Within PBEsol, Ga16Co3Y4 (space group P4/mmm, tetragonal) (at the r2SCAN equilibrium geometry) is found to have a ρλ along the a axis at constant λ of 29.6 ×10⁻¹⁶ Ω m², a c-axis ρ₀λ figure of merit in the constant-mean-free-path approximation of 88.7 ×10⁻¹⁶ Ω m² and a product of bulk resistivity and electron mean free path ρ0λ (constant λ, conductivity averaged over directions) of 38.1 ×10⁻¹⁶ Ω m². PdCoP (space group P4/nmm, tetragonal) (at the r2SCAN equilibrium geometry) was studied in r2SCAN with spin–orbit coupling, where its ρλ along the a axis at constant λ equals 34.5 ×10⁻¹⁶ Ω m², its c-axis ρ₀λ figure of merit in the constant-mean-free-path approximation equals 33.4 ×10⁻¹⁶ Ω m² and its product of bulk resistivity and electron mean free path ρ0λ (constant λ, conductivity averaged over directions) equals 34.1 ×10⁻¹⁶ Ω m². Within HSE06, Al4Ca (space group I4/mmm) (r2SCAN structure) is found to have a ρλ along the a axis at constant λ of 15.3 ×10⁻¹⁶ Ω m², a c-axis ρ₀λ figure of merit in the constant-mean-free-path approximation of 40.6 ×10⁻¹⁶ Ω m² and a product of bulk resistivity and electron mean free path ρ0λ (constant λ, conductivity averaged over directions) of 19.3 ×10⁻¹⁶ Ω m². BaMg2 (space group P63/mmc) (r2SCAN structure) was studied in LAK, where its ρλ along the a axis at constant λ equals 18.3 ×10⁻¹⁶ Ω m², its c-axis ρ₀λ figure of merit in the constant-mean-free-path approximation equals 54.7 ×10⁻¹⁶ Ω m² and its product of bulk resistivity and electron mean free path ρ0λ (constant λ, conductivity averaged over directions) equals 23.6 ×10⁻¹⁶ Ω m². Co2ScSi2 (space group I4/mmm, tetragonal) was studied in LAK (remark: not checked against measurements), where its ρλ along the a axis at constant λ equals 18.2 ×10⁻¹⁶ Ω m², its c-axis ρ₀λ figure of merit in the constant-mean-free-path approximation equals 10.5 ×10⁻¹⁶ Ω m² and its product of bulk resistivity and electron mean free path, averaged over current directions, with constant mean free path equals 14.7 ×10⁻¹⁶ Ω m². Within HSE06, Au3In2 (space group P-3m1) (r2SCAN structure) (remark: the lattice has imaginary phonons at 295 K in one or more functionals) is found to have a ρλ along the a axis at constant λ of 12.1 ×10⁻¹⁶ Ω m², a c-axis ρ₀λ figure of merit in the constant-mean-free-path approximation of 16.3 ×10⁻¹⁶ Ω m² and a product of bulk resistivity and electron mean free path ρ0λ (constant λ, conductivity averaged over directions) of 13.3 ×10⁻¹⁶ Ω m². SrPdSi (space group P213) (r2SCAN structure) was studied in LAK, where its resistivity–mean free path product, constant-λ approximation equals 41.5 ×10⁻¹⁶ Ω m². CuSrP (space group P63/mmc, hexagonal) (at the r2SCAN equilibrium geometry) was studied in r2SCAN (remark: its Fermi surface is small, so slight doping could change this greatly; it has a gap, or nearly one, in some functional, so may be no metal), where its ρλ along the a axis at constant λ equals 265 ×10⁻¹⁶ Ω m², its c-axis ρ₀λ figure of merit in the constant-mean-free-path approximation equals 871 ×10⁻¹⁶ Ω m² and its product of bulk resistivity and electron mean free path ρ0λ (constant λ, conductivity averaged over directions) equals 345 ×10⁻¹⁶ Ω m². B2 AuMg was studied in LAK (remark: not checked against measurements), where its resistivity–mean free path product, constant-λ approximation equals 8.78 ×10⁻¹⁶ Ω m². D022 Ni3Ta (space group I4/mmm, tetragonal) was studied in LAK (remark: not checked against measurements), where its ρλ along the a axis at constant λ equals 13.7 ×10⁻¹⁶ Ω m², its c-axis ρ₀λ figure of merit in the constant-mean-free-path approximation equals 13.3 ×10⁻¹⁶ Ω m² and its product of bulk resistivity and electron mean free path, averaged over current directions, with constant mean free path equals 13.6 ×10⁻¹⁶ Ω m². Within r2SCAN, Cu2ZrIn (space group Fm-3m) (r2SCAN structure) is found to have a resistivity–mean free path product, constant-λ approximation of 13.1 ×10⁻¹⁶ Ω m². Within r2SCAN, hafnium lead carbide (space group P63/mmc, hexagonal) (at the r2SCAN equilibrium geometry) is found to have a ρλ along the a axis at constant λ of 9.97 ×10⁻¹⁶ Ω m², a c-axis ρ₀λ figure of merit in the constant-mean-free-path approximation of 38.2 ×10⁻¹⁶ Ω m² and a product of bulk resistivity and electron mean free path ρ0λ (constant λ, conductivity averaged over directions) of 13.2 ×10⁻¹⁶ Ω m². In2RhLi (space group Fm-3m, cubic) (at the r2SCAN equilibrium geometry) was studied in r2SCAN with spin–orbit coupling, where its resistivity–mean free path product, constant-λ approximation equals 9.57 ×10⁻¹⁶ Ω m². pentavanadium trisilicide (space group I4/mcm, tetragonal) (at the r2SCAN equilibrium geometry) was studied in LAK, where its ρλ along the a axis at constant λ equals 28.6 ×10⁻¹⁶ Ω m², its c-axis ρ₀λ figure of merit in the constant-mean-free-path approximation equals 25.3 ×10⁻¹⁶ Ω m² and its product of bulk resistivity and electron mean free path ρ0λ (constant λ, conductivity averaged over directions) equals 27.4 ×10⁻¹⁶ Ω m². InPd2Hf2 (space group P4/mbm, tetragonal) was studied in r2SCAN (remark: not checked against measurements; the phonons aren't converged; the lattice has imaginary phonons at 295 K in one or more functionals), where its ρλ along the a axis at constant λ equals 33.0 ×10⁻¹⁶ Ω m², its c-axis ρ₀λ figure of merit in the constant-mean-free-path approximation equals 8.17 ×10⁻¹⁶ Ω m² and its product of bulk resistivity and electron mean free path, averaged over current directions, with constant mean free path equals 16.4 ×10⁻¹⁶ Ω m². Within r2SCAN with spin–orbit coupling, Sc3RhC4 (space group C2/m) (r2SCAN structure, axes c < a < b) is found to have a product of bulk resistivity and electron mean free path ρ0λ (constant λ, conductivity averaged over directions) of 41.3 ×10⁻¹⁶ Ω m². Within r2SCAN, L12 zirconium trialuminide (remark: not checked against measurements) is found to have a resistivity–mean free path product, constant-λ approximation of 9.72 ×10⁻¹⁶ Ω m². Within LAK, tantalum nickel selenide (space group Cmcm, orthorhombic) (relaxed using the r2SCAN functional, a the shortest axis and c the longest) (remark: without dispersion, so weakly bound layers or chains may lie too far apart) is found to have a ρλ along the a axis at constant λ of 43.7 ×10⁻¹⁶ Ω m², a (ρ₀λ)_b, constant mean free path of 646 ×10⁻¹⁶ Ω m², a c-axis ρ₀λ figure of merit in the constant-mean-free-path approximation of 356 ×10⁻¹⁶ Ω m² and a product of bulk resistivity and electron mean free path ρ0λ (constant λ, conductivity averaged over directions) of 110 ×10⁻¹⁶ Ω m². In4PbBi3 (space group I4/mcm) (r2SCAN structure) was studied in HSE06 (remark: without dispersion, so weakly bound layers or chains may lie too far apart), where its ρλ along the a axis at constant λ equals 18.3 ×10⁻¹⁶ Ω m², its c-axis ρ₀λ figure of merit in the constant-mean-free-path approximation equals 56.0 ×10⁻¹⁶ Ω m² and its product of bulk resistivity and electron mean free path ρ0λ (constant λ, conductivity averaged over directions) equals 23.6 ×10⁻¹⁶ Ω m². In4PtSr (space group Cmcm, orthorhombic) (r²SCAN meta-GGA geometry, axes labelled b, c, a from longest to shortest) was studied in LAK, where its ρλ along the a axis at constant λ equals 13.7 ×10⁻¹⁶ Ω m², its (ρ₀λ)_b, constant mean free path equals 27.1 ×10⁻¹⁶ Ω m², its c-axis ρ₀λ figure of merit in the constant-mean-free-path approximation equals 18.8 ×10⁻¹⁶ Ω m² and its product of bulk resistivity and electron mean free path ρ0λ (constant λ, conductivity averaged over directions) equals 18.4 ×10⁻¹⁶ Ω m². rutile niobium dioxide (at the r2SCAN equilibrium geometry) was studied in r2SCAN (remark: the lattice has imaginary phonons at 295 K in one or more functionals), where its ρλ along the a axis at constant λ equals 19.6 ×10⁻¹⁶ Ω m², its c-axis ρ₀λ figure of merit in the constant-mean-free-path approximation equals 6.24 ×10⁻¹⁶ Ω m² and its product of bulk resistivity and electron mean free path ρ0λ (constant λ, conductivity averaged over directions) equals 11.4 ×10⁻¹⁶ Ω m². Nb5Sr2O9 (space group P4/mmm, tetragonal) (at the r2SCAN equilibrium geometry) was studied in LAK, where its ρλ along the a axis at constant λ equals 21.8 ×10⁻¹⁶ Ω m², its c-axis ρ₀λ figure of merit in the constant-mean-free-path approximation equals 174 ×10⁻¹⁶ Ω m² and its product of bulk resistivity and electron mean free path ρ0λ (constant λ, conductivity averaged over directions) equals 30.8 ×10⁻¹⁶ Ω m². Within LAK, B2 GaRu (remark: not checked against measurements) is found to have a resistivity–mean free path product, constant-λ approximation of 5.86 ×10⁻¹⁶ Ω m². Within PBEsol, HfRh3 (space group Pm-3m) (r2SCAN structure) is found to have a resistivity–mean free path product, constant-λ approximation of 7.18 ×10⁻¹⁶ Ω m². Within HSE06, ReAl6 (space group Cmcm, orthorhombic) (remark: not checked against measurements) is found to have a ρλ along the a axis at constant λ of 56.2 ×10⁻¹⁶ Ω m², a (ρ₀λ)_b, constant mean free path of 27.5 ×10⁻¹⁶ Ω m², a c-axis ρ₀λ figure of merit in the constant-mean-free-path approximation of 21.6 ×10⁻¹⁶ Ω m² and a product of bulk resistivity and electron mean free path, averaged over current directions, with constant mean free path of 29.9 ×10⁻¹⁶ Ω m². Mg (space group I4/mmm) was studied in PBEsol (remark: not checked against measurements; the lattice has imaginary phonons at 295 K in one or more functionals), where its ρλ along the a axis at constant λ equals 8.23 ×10⁻¹⁶ Ω m², its c-axis ρ₀λ figure of merit in the constant-mean-free-path approximation equals 8.70 ×10⁻¹⁶ Ω m² and its product of bulk resistivity and electron mean free path, averaged over current directions, with constant mean free path equals 8.38 ×10⁻¹⁶ Ω m². V3PN (space group Cmcm) (r2SCAN structure, axes a < c < b) was studied in PBEsol, where its ρλ along the a axis at constant λ equals 9.19 ×10⁻¹⁶ Ω m², its (ρ₀λ)_b, constant mean free path equals 16.9 ×10⁻¹⁶ Ω m², its c-axis ρ₀λ figure of merit in the constant-mean-free-path approximation equals 8.51 ×10⁻¹⁶ Ω m² and its product of bulk resistivity and electron mean free path ρ0λ (constant λ, conductivity averaged over directions) equals 10.5 ×10⁻¹⁶ Ω m². PtYP (space group P-6m2, hexagonal) (at the r2SCAN equilibrium geometry) was studied in LAK, where its ρλ along the a axis at constant λ equals 19.7 ×10⁻¹⁶ Ω m², its c-axis ρ₀λ figure of merit in the constant-mean-free-path approximation equals 16.8 ×10⁻¹⁶ Ω m² and its product of bulk resistivity and electron mean free path ρ0λ (constant λ, conductivity averaged over directions) equals 18.6 ×10⁻¹⁶ Ω m². molybdenum diarsenide (space group C2/m, monoclinic) (r2SCAN-optimized geometry with lattice parameters b < c < a) was studied in LAK, where its product of bulk resistivity and electron mean free path ρ0λ (constant λ, conductivity averaged over directions) equals 29.9 ×10⁻¹⁶ Ω m². Within LAK, C54 TiSi2 (space group Fddd) (r2SCAN structure, axes a < b < c) is found to have a ρλ along the a axis at constant λ of 10.7 ×10⁻¹⁶ Ω m², a (ρ₀λ)_b, constant mean free path of 12.0 ×10⁻¹⁶ Ω m², a c-axis ρ₀λ figure of merit in the constant-mean-free-path approximation of 13.8 ×10⁻¹⁶ Ω m² and a product of bulk resistivity and electron mean free path ρ0λ (constant λ, conductivity averaged over directions) of 12.0 ×10⁻¹⁶ Ω m². Within r2SCAN with spin–orbit coupling, IrYSi (space group Pnma, orthorhombic) (r2SCAN cell and atomic positions, with c > a > b) is found to have a ρλ along the a axis at constant λ of 41.2 ×10⁻¹⁶ Ω m², a (ρ₀λ)_b, constant mean free path of 22.5 ×10⁻¹⁶ Ω m², a c-axis ρ₀λ figure of merit in the constant-mean-free-path approximation of 33.1 ×10⁻¹⁶ Ω m² and a product of bulk resistivity and electron mean free path ρ0λ (constant λ, conductivity averaged over directions) of 30.3 ×10⁻¹⁶ Ω m². L12 lanthanum tristannide was studied in TASK (remark: not checked against measurements; the lattice has imaginary phonons at 295 K in one or more functionals), where its resistivity–mean free path product, constant-λ approximation equals 9.53 ×10⁻¹⁶ Ω m².